{"formula": "CuAs2O6", "sg": "#12", "case": "at 300 K", "xc": "r2SCAN meta-GGA", "lattice contribution to the thermal conductivity [W/m·K]": 15, "lattice thermal conductivity κl in the absence of isotopic disorder [W/m·K]": 16, "κL at 100 nm grain size [W/m·K]": 9.8, "lattice heat diffusivity [mm²/s]": 5.4, "isochoric heat capacity per unit volume [MJ/(m³ K)]": 2.87, "anharmonic phonon linewidth as a percentage of phonon frequency (weighted by heat capacity)": 1.1}